With GGA-PBEsol, we obtain for rock-salt MnO in Fm-3m (remark: not the ground state) a DOS within ~0.2 eV of EF of 0.457 states/eV per atom, a mean carrier speed at the Fermi energy of 3.562 10⁵ m/s, an electron spin polarization in an energy window around EF of 42.88 % and a largest on-site spin moment of 4.024 μB. Experimentally, it has an ordered moment of 4.7 μB (rock-salt, for Mn).